Computed values

low-density a-InGaZnO4 (ρ = 5.24 g/cm³), In atom (bonded to 5 O; 4.00 Å from the defect) at an O vacancy holding one H (charge +1; as H on metal; the missing O was bonded to 1 In and 2 Zn; nearest metals Zn at 1.8 Å, In at 2.2 Å, Zn at 2.9 Å, Ga at 3.1 Å and Ga at 3.2 Å); DFT-r2SCAN (remark: not checked against measurements; a learned potential made the glass; without the cell's charged background, about 0.2 eV higher per unit of positive charge; with the core hole its sign may differ); initial-state chemical shift of the In 1s binding energy from its mean in the defect-free film: 0.02 eV; initial-state In 1s core-level binding energy shift relative to the same atom in the defect-free structure: -0.02 eV
Ge, B–H defect pair (B_Ge–H_i), at the measured lattice, charge 0; DFT-r2SCAN (remark: such values missed their lab check; one k-point can split like atoms by about 0.3 eV); Ge 2p BE(defective) − BE(pristine), initial state only, 3-atom mean for the lower-valued of 2 kinds of site at 2.4 Å from the defect centre: -0.10 eV; Ge 2p BE shift vs. defect-free bulk in the initial-state approximation (single atom 2.4 Å from the defect centre, higher-valued of 2 environments at this distance): 0.66 eV; initial-state chemical shift of the Ge 2p binding energy with respect to the defect-free host, averaged over 3 atoms located 3.8 Å from the center of the defect: 0.11 eV; initial-state chemical shift of the Ge 2p binding energy with respect to the defect-free host, averaged over 4 atoms located 3.9 Å from the center of the defect: -0.01 eV; initial-state chemical shift of the Ge 2p binding energy with respect to the defect-free host, averaged over 3 atoms located 4.3 Å from the center of the defect: -0.08 eV
InAl7N8 in Cm, Er on In's site, an ordered alloy; r2SCAN with HSE06 band edges; highest stable defect charge state: 1 e; lowest stable defect charge state: 0.00 e
α-cristobalite SiO2(101) surface with 4.9 single silanol groups per nm², C atom (in C2H6NSi; bonded to 3 H and N) of the adsorbed product of the step O-SiH(NMe2)2* → O-SiH(NMeCH2)* + HNMe2 (earlier: SiH(NMe2)3 binds at O-H and loses NMe2 as HNMe2), coverage 0.61 per nm²; r2SCAN ΔSCF on r2SCAN+rVV10 geometries (remark: not checked against measurements; the product may have lower forms); C 1s binding energy shift with respect to C bound to 3 H and one N in gaseous tris(dimethylamino)silane: 0.29 eV; initial-state contribution to ΔEB(C 1s), referenced to the C site with one N and 3 H neighbors in HSi[N(CH3)2]3(g): 0.83 eV; final-state (screening) part of the C 1s shift (relative to C bonded to 3 H and N in gaseous SiH(NMe2)3): -0.54 eV
the gas-phase silylation WCl5 + SiHCl3 → W(SiCl3)Cl4 + HCl; r2SCAN-D4//ωB97X-D3(BJ) (remark: not checked against measurements; strong spin-orbit coupling is left out); 298 K reaction enthalpy: 86.9 kJ/mol
NiSi in Pnma, freestanding [001]-oriented nanowire, 1.07 nm in diameter,, 42 atoms per repeat, as Ni21Si21, 300 K, current along the wire; PBEsol on rescaled r2SCAN geometries (remark: not checked against measurements; partly reconstructed from the ideal cut); conductance in the ballistic limit (Fermi energy shifted by -0.2 eV): 2.37 G₀; conductance in the ballistic limit (Fermi energy shifted by -0.1 eV): 2.93 G₀; conductance in the ballistic limit (Fermi energy shifted by +0.1 eV): 2.45 G₀; conductance in the ballistic limit (Fermi energy shifted by +0.2 eV): 2.28 G₀
CHNH2* dissociation to CHNH* + H* at the (0001) surface of cobalt; harmonic transition-state theory on optB88-vdW//rev-vdW-DF2 (remark: the same calculation in rev-vdW-DF2 missed its lab check on barriers); log₁₀ of the forward rate constant kf (s⁻¹) at 200 °C: 4.9; log₁₀ of the forward rate constant kf (s⁻¹) at 300 °C: 6.3; log₁₀ of the forward rate constant kf (s⁻¹) at 400 °C: 7.3; log10 of the reverse rate constant in s⁻¹ at 300 °C, per site at unit coverages: 1.1
HfO2 in Pca21, interstitial Cu; DD-RSH-CAM (remark: a lower state may be missing; the carriers may be the host's own; this method missed its lab check on levels); ZPL (e⁻ capture at q = +2): 3.65 eV; Franck–Condon relaxation energy on electron trapping by the +2 charge state: 1.36 eV; average phonon energy for electron capture in charge state +2: 69 meV; HR factor S, lower limit (e⁻ capture, charge state +2): 19.8; classical nonradiative multiphonon (NMP) barrier for electron capture in charge state +2: 0.96 eV; free-to-bound emission peak (radiative electron capture, initial q = +2): 2.28 eV
clean Si0.75Ge0.25(001)-2×1, strained to the lattice of Si (−1.0%), reaction SiH2Cl2(g) → SiHCl2* + H* (dissociative adsorption) at the two atoms of one dimer (bare Si and bare Si), 2.36 nm² cell; transition-state theory on r2SCAN+rVV10 (remark: this method missed its lab check on barriers; one random arrangement of the alloy); log10 of the reaction rate per free site in s⁻¹ from the gas at 1 Torr and 400 °C: 1.6; log10 of the reaction rate per free site in s⁻¹ from the gas at 1 Torr and 600 °C: 1.7; log10 of the reaction rate per free site in s⁻¹ from the gas at 1 Torr and 800 °C: 1.7; log10 of the reaction rate per free site in s⁻¹ from the gas at 1 Torr and 1000 °C: 1.8; base-10 logarithm of the rate constant (s⁻¹) at 400 °C, with the adsorbed state as the initial state: 9.9; base-10 logarithm of the rate constant (s⁻¹) at 600 °C, with the adsorbed state as the initial state: 10.4
the gas-phase dissociation SiH2ClBr⁺ → SiH2Cl⁺ + Br; ωB97M-V//ωB97X-D3(BJ) (remark: not checked against measurements); energy of dissociation at 0 K: 1.06 eV
C interstitial at the asymmetric 86° (8 -9 1 5)/(4 -3 -1 -15) grain boundary in hcp Ru, site ranked 8 of 84 from the most stable by a learned potential, 0.97 solute atoms per nm²; DFT-PBEsol (remark: not checked against measurements); solute segregation energy with respect to the most stable solute site in bulk Ru (negative for attraction): -1.12 eV
gaseous Mo(NH2)⁺, quintet, cation of: amidomolybdenum; ωB97X-D3(BJ); zero-point energy: 0.662 eV
aqueous conversion of [Fe(C6H5O7)(OH)(H2O)2]⁻ (octahedral, sextet, ligand bound by 1 alcohol O and 2 carboxyl O, protonated at carboxyl O) to [Fe(C6H5O7)(OH)(H2O)2]⁻ (octahedral, sextet, ligand bound by 1 alcohol OH and 2 carboxyl O, protonated at coordinated alcohol O), ligand, in any protonation state: citrate; r2SCAN-D4/SMD//B3LYP-D4 with no outer waters (remark: not checked against measurements); standard Gibbs energy difference (products − reactants) at 25 °C: 5.4 kJ/mol
V_O + Cl near the interface of a-HfO2 on a-InGaZn4O7, 0.2 Å into the amorphous HfO2 from interface 1; DFT-r2SCAN (remark: one site in one model; the defect moves or rebonds away from this site; a lower structure may be missing; not checked against measurements); energy of reaction for passivation, atoms referenced to Cl2 molecules, Fermi energy at midgap of a-InGaZn4O7 (negative = exothermic): 0.59 eV; defect passivation energy using HCl precursor, 1/2 H2 released, mid-gap Fermi level of amorphous InGaZn4O7 (negative = energy released): 1.56 eV
Si, Ge-vacancy complex (Ge_Si–V_Si), net spin 0 μB at charge +2 and 1 μB at charge +1; DFT-HSE06 (remark: such values missed their lab check); FWHM at 0 K of the luminescence from electron capture by a centre of charge +2: 0.05 eV
amorphous Al2O3 with 7.2 OH/nm², (3-aminopropyl)triethoxysilane adsorbed, 1.11 nm² cell, gas at 10 Pa; transition-state theory on HSE06-D3(BJ)//r2SCAN+rVV10 (remark: not checked against measurements; crowded by its periodic images; one patch of a glass that a learned potential made; the slab has a lower form); log10 of the equilibrium fractional coverage of the molecular (non-dissociated) precursor state at 250 °C, ignoring its reactions: 0.0
Mo(110) slab with a p(2×1) array of O adatoms in threefold-coordinated hollows (½ monolayer), C atom (bonded to 3 H and Si; one of 3 alike) of intact adsorbed SiMe3Cl, coverage 0.89 per nm²; r2SCAN+rVV10 (remark: at best metastable, as a reacted form is lower); d(C–H): 1.09 Å; d(C–Si): 1.85 Å; height relative to the topmost heavy atom of the surface before adsorption: 2.5 Å
ferroelectric orthorhombic O2Zr, Ag at the Zr position (Ag_Zr); DFT-HSE06; highest stable defect charge state: 1 e; lowest stable defect charge state: -3 e
(10-14) facet of CoCl2, ligand transfer Cl* + HCOOH → HCOO* + HCl, which hands HCOO to a top Co atom (originally bonded to 5 Cl), 1.49 nm² cell; transition-state theory on rev-vdW-DF2//r2SCAN+rVV10 (remark: r2SCAN+rVV10 missed its lab check on barriers; the products lie above the transition state); log10 of the reaction rate per free site (s⁻¹) from the gas at 1 Torr and 150 °C: -1.0; log10 of the reaction rate per free site (s⁻¹) from the gas at 1 Torr and 250 °C: -0.6; log10 of the reaction rate per free site (s⁻¹) from the gas at 1 Torr and 350 °C: -0.4; base-10 logarithm of the forward rate constant in s⁻¹ at 150 °C, with the adsorbed state as the initial state: 2.5; base-10 logarithm of the forward rate constant in s⁻¹ at 250 °C, with the adsorbed state as the initial state: 4.3; base-10 logarithm of the forward rate constant in s⁻¹ at 350 °C, with the adsorbed state as the initial state: 5.6
amorphous In-Ga-Zn-O (In:Ga:Zn = 2:1:2), O atom (bonded to 2 In, 1 Ga and 1 Zn; 2.58 Å from the defect) at an O vacancy holding two H (charge +2; as one H on metal and a hydroxyl; the missing O was bonded to 1 In, 1 Ga and 2 Zn; nearest metals Zn at 1.8 Å, Zn at 2.0 Å, Ga at 2.2 Å, In at 2.9 Å and Zn at 3.3 Å); DFT-r2SCAN (remark: such values missed their lab check; a learned potential made the glass); oxygen-17 quadrupolar coupling C_Q: 2.36 MHz; quadrupole asymmetry parameter η: 0.60
substitution step from [Ti(OH)4(H2O)2] + CH4N2O to [TiO(CH4N2O)(OH)2(H2O)2] + H2O in water, ligand, in any protonation state: urea; PBE0-D3(BJ)/SMD//B3LYP-D4 with 12 explicit outer waters (remark: not checked against measurements, and ωB97M-V/SMD's mean absolute error on binding constants is 1.8 log units); log10(Keq) at T = 25 °C: 3.0
gaseous AsCl2(NEt2)⁺, doublet, cation of: dichloro(diethylamino)arsine; ωB97X-D3(BJ) (remark: the ion is at best metastable); Hirshfeld charge q(As): 0.47 e; least positive Hirshfeld partial charge among the chlorine atoms: -0.03 e; maximum Hirshfeld atomic charge q_max(Cl): -0.01 e; net Hirshfeld charge on the diethylamide ligand: 0.57 e; Hirshfeld spin population ρ_spin(As): 0.02; minimum Hirshfeld spin population on any Cl atom: 0.00
cubic BP, Ge at the P position (Ge_P), charge -1, no free-carrier scattering; PBEsol (partly with r2SCAN force constants) + T-matrix and Boltzmann transport (remark: the same calculation in r2SCAN missed its lab check on dopants that give free carriers); 300 K lattice thermal conductivity at a defect density of 1E17 cm-3: 492 W m⁻¹ K⁻¹; phonon thermal conductivity at 300 K and a defect density of 1 × 10¹⁸ cm⁻³: 469 W m⁻¹ K⁻¹; κph (T = 300 K, n_def = 1 × 10¹⁹ cm⁻³): 367 W m⁻¹ K⁻¹; κL at 300 K with 1 × 10²⁰ defects/cm³: 198 W m⁻¹ K⁻¹; phononic thermal conductivity at 300 K with 1 × 10²¹ defects per cubic centimetre: 76.4 W m⁻¹ K⁻¹
anatase TiO2 supercell of 8 formula units with 2 V substituting for Ti and 2 N for O, lowest arrangement found, stress-free, space group P21, the ideal anatase cell's axes a ≤ b, single domain at 0 K and fixed strain; DFT-PBEsol (remark: the same calculation in r2SCAN+rVV10 missed its lab check; the cell is polar, so this may be a frozen ferroelectric's response); large-signal permittivity along b over ±1 MV/cm: 49.0; induced polarization along b at 1 MV/cm (stiffer sense): 4.19 μC/cm2; energy storage density at 1 MV/cm along b, in the stiffer direction: 2.07 J/cm³; induced dipole moment per unit volume at 1 MV/cm along the dielectrically softer sense of b: 4.31 μC/cm2; Wst (1 MV/cm, E ∥ b, softer sense): 2.15 J/cm³
NiCp(NO) adsorbed on Ni(111); rev-vdW-DF2; d_N–O of the adsorbed species: 1.30 Å
a free-standing (112) film of 6 cation layers cut from anatase (I41/amd) TiO2, with 1 HCl taken up on each face per 29 Å² cell; one-shot HSE06 on r2SCAN+rVV10 orbitals and geometries (remark: not checked against measurements; these methods wrongly put other TiO2 phases below rutile); energy with respect to bulk rutile (P42/mnm) and gas-phase HCl at 0 K: 5.0 meV per cation; relative energy of the corresponding bulk phase (bulk rutile, P42/mnm, taken as zero): -90.5 meV per cation
β-Si3N4 in P63/m, Mg on Si's site, charge -2; DFT-r2SCAN; QTAIM charge of a single N atom 3.4 Å away from the defect centre: -2.31 e
InN in P63mc, I1 stacking fault on (0001), under 3% compressive strain along the plane's normal, counting the work against that constant stress; DFT-r2SCAN; expansion normal to the fault plane: 0.029 Å; change in electron potential energy across the fault in the direction of the cation face: -0.139 eV
Al(CH3CH(CH2)CH3)(N(CH3)2) adsorbed on Al-terminated γ-TiAl(110); rev-vdW-DF2; d_C–N of the adsorbed species: 1.48 Å
Al2Sc in Fd-3m, native Al interstitial (Al_i), Al-Sc dumbbell on Sc's site, oriented about ⟨1-11⟩; RPBE + dilute-defect thermodynamics (remark: not checked against measurements); Arrhenius formation energy at 300 °C at exact stoichiometry: 3.58 eV; effective formation energy at 300 °C with 0.2 at.% excess Al: 3.13 eV; effective formation energy at 300 °C with 0.2 at.% excess Sc: 4.04 eV
rutile F2Mg in P42/mnm, S at the F position (S_F); r2SCAN with HSE06 band edges (remark: a further charge may be stable; this method missed its lab check); lowest stable defect charge state: -1 e
zinc-blende SiGe in F-43m, interstitial C, an ordered alloy, charge -1, Cs symmetry, local vibrational mode: the highest of 3; DFT-r2SCAN; kinetic energy distribution (KED) fraction for the C atom in the defect: 0.83; kinetic energy fraction of the mode localized on a Si neighbor at 1.77 Å from the defect C: 0.09; kinetic energy fraction of the mode localized on a Si neighbor at 1.78 Å from the defect C: 0.08; angle of the mode eigenvector to a ⟨110⟩ axis at the defect's carbon atom: 6 degrees